Computed values

formula, symmetry, system, method, remark, result, measured
ordered W1.5Mo0.5Rh, #42, -, PBEsol, -, bulk modulus 298 GPa, -
Cu4Ni2Sn3Sb3, R32, +1% biaxial strain in the (11-20) plane, r2SCAN+SOC, -, density of states within about 0.4 eV of the Fermi level 0.391 states/eV per atom, -
Fr2LuAgBr6, #225, under uniaxial strain of +1.5% in the [110] direction, PBEsol, -, lowest optical phonon at the zone centre (negative if imaginary) 15.03 cm⁻¹; mean electronic relative permittivity 3.910; long-wavelength refractive index (mean over directions) 1.977, -
SrS2O6, #146, -, LDA, -, volume 17.9 Å³ per atom, -
CaNbVO6, Cm, -, WC, doubtful: it includes the strain energy of another functional's geometry, energy of formation -2.76 eV per atom, -
TaPdS2, #166, fixed VPdS2 cell, SOGGA, -, density of states within about 0.2 eV of the Fermi level 0.261 states/eV per atom; mean Fermi velocity 6.044 10⁵ m/s, -
c-Zr3N4, -, +2% biaxial strain parallel to (001), Hartree-Fock, -, calculated smallest direct gap 8.586 eV, "unstrained Zr3N4 (cubic (c-Zr3N4), I-43d): band gap 1.6 eV"
ThCr2Si2-type GdIr2Si2, -, -2% biaxial strain parallel to (001), HSEsol, -, volume 15.7 Å³ per atom, -
KGeP, R3m, -, SG4, -, lowest optical phonon at the zone centre (negative if imaginary) 96.87 cm⁻¹, -
B3PAsSb, P3m1, -1.5% biaxial strain in the (0001) plane, r2SCAN0, -, calculated smallest direct gap 3.275 eV, -
HfTi4Mn, #12, -3.6% biaxial strain parallel to (001), r²SCAN, -, lowest optical phonon at the zone centre (negative if imaginary) 107.0 cm⁻¹, -
InSeO3F, #11, -, PBEsol, -, volume 14.9 Å³ per atom, -
HgIn2Se2Te2, #5, -, evGW0@r2SCAN, -, calculated smallest direct gap 1.354 eV, -
NbO, #221, +2% biaxial strain parallel to (110), HSEsol+SOC, -, "density of states within about 0.2 eV of the Fermi level 0.247 states/eV per atom; energy relative to the unstrained cell 16.28 meV/atom; mean in-plane stress, positive in tension 10.39 GPa", -
BaScSiF, #129, -, HSE06, -, lowest optical phonon at the zone centre (negative if imaginary) 61.39 cm⁻¹, -
TiGe, P213, -, HISS, -, calculated band gap 0.00 eV, -